First-principles data

crystal & space group & method & remark & E_f [eV per atom] \\
\hline
Sc2Tl2SSe3 & No. 156 & MS2 & doubtful: it includes the strain energy of another functional's geometry & -1.35 \\
In2PSb & No. 160 & HSE06 & - & -0.22 \\
HfTaWMo & No. 35 & PET-OMat-S (machine-learned potential) & - & 0.04 \\
LiTeO3F & No. 12 & rev-vdW-DF2 & doubtful: it includes the strain energy of another functional's geometry & -1.41 \\
GaAl2As2Sb & P3m1 & r²SCAN+rVV10 & - & -0.40 \\
Sr2MgZn & No. 123 & r²SCAN & - & -0.11 \\
Pd3Bi & No. 59 & r²SCAN & - & -0.24 \\
Hg4MgS4Te & No. 44 & LDA & - & -0.46 \\
Mg2HgI4 & R-3m & r²SCAN & doubtful: it includes the strain energy of another functional's geometry & -1.15 \\
Li2SrO2 & No. 164 & SevenNet-l3i5 (machine-learned potential) & - & -2.13 \\
NbCo3S4 & No. 215 & MACE-MPA-0 (machine-learned potential) & not the ground state & -0.47 \\
Na5InO4 & No. 12 & WC & - & -1.38 \\
Au2ZnSnSTe3 & No. 8 & PET-OMat-S (machine-learned potential) & - & -0.19 \\
stannite Ag2ZnSnS4 & - & LDA & - & -0.45 \\
Zn6SeTe5 & No. 25 & HSE06 & - & -0.65 \\
Y3HfZr2P6 & No. 12 & PBEsol & - & -1.56 \\
LaLuScAg3 & No. 139 & r²SCAN+SOC & doubtful: it includes the strain energy of another functional's geometry & -0.28 \\
ZrTa3Al2 & Fmm2 & HSE06 & - & -0.26 \\
Li2BaTe2 & No. 164 & r²SCAN & - & -1.56 \\
Ge5S4Se & No. 139 & r²SCAN+SOC & doubtful: it includes the strain energy of another functional's geometry & -0.15 \\
Ti5Ir & No. 65 & AM05 & doubtful: it includes the strain energy of another functional's geometry & -0.34 \\
Fe4PdPt3 & No. 139 & r²SCAN & - & -0.30 \\
In4NP2As & Pmm2 & HSE06 & - & -0.14 \\
Hf2ZrS4Te2 & No. 156 & r²SCAN+rVV10 & - & -1.57 \\
MgGa2Se3Te & No. 1 & r²SCAN+D3(BJ)-ATM & doubtful: it includes the strain energy of another functional's geometry & -0.83 \\
La2ZnHgHf2As6 & No. 6 & HSE06 & - & -1.01 \\
TiMg2 & No. 191 & MACE-MPA-0 (machine-learned potential) & - & 0.22 \\
Ca4Pd4ZnAg & No. 12 & rev-vdW-DF2 & doubtful: it includes the strain energy of another functional's geometry & -0.66 \\
BaSrW2O8 & No. 119 & r²SCAN & - & -2.83 \\
Cu4SnAs10 & No. 160 & PBEsol & - & 0.08 \\
LaNiGa3 & I-4m2 & r²SCAN & - & -0.60 \\
CaHfN2 & I41/amd & SCAN+rVV10 & - & -1.80 \\